{"formula": "FeTcF6", "sg": "P-1", "xc": "r2SCAN+U", "mean Bader basin volume V_Bader of Fe [Å³]": 9.5, "mean Bader basin volume V_Bader of Tc [Å³]": 10.4, "mean Bader basin volume V_Bader of F [Å³]": 14.2}
{"formula": "iridium(III) fluoride", "sg": "R-3c", "xc": "r2SCAN", "elastic shear modulus [GPa]": 29.7, "Young's modulus [GPa]": 77.6, "lateral contraction ratio ν": 0.31, "crystallographic density D_x [g/cm³]": 8.56, "B [GPa]": 67.0, "universal anisotropy index A^U": 3.6}
{"formula": "ScCuSi", "sg": "P63mc", "xc": "r2SCAN", "V/N [Å^3/atom]": 15.6}
{"formula": "SrMnCl6", "sg": "C2/c", "xc": "r2SCAN+U+rVV10", "mean Bader basin volume V_Bader of Sr [Å³]": 18.3, "mean Bader basin volume V_Bader of Mn [Å³]": 8.3, "mean Bader basin volume V_Bader of Cl [Å³]": 28.0}
{"formula": "Cu2CoGeSe4", "sg": "I-4", "xc": "r2SCAN", "Curie–Weiss θ [K]": -141}
{"formula": "CaO2", "sg": "Immm", "xc": "r2SCAN", "first-order pressure coefficient of the electronic gap [meV/GPa]": 11.3, "calculated V(dE_g/dV) [eV]": -1.13, "calculated logarithmic volume derivative of the minimum direct bandgap [eV]": -1.30, "B [GPa]": 101}
{"formula": "Sc4In3Al", "sg": "P4/mmm", "xc": "r2SCAN", "interband ε_2 averaged over 800–2500 nm": 26}
{"formula": "CuScSn2S5", "sg": "Cmc21", "xc": "r2SCAN shifted to the HSE06 gap", "static refractive index n(0)": 3.06, "high-frequency dielectric constant": 9.35, "refractive index at 589 nm": 3.29, "double refraction at long wavelengths": 0.027, "Δn at 589 nm": 0.288, "direct absorption onset at α = 1 μm⁻¹ [eV]": 1.35}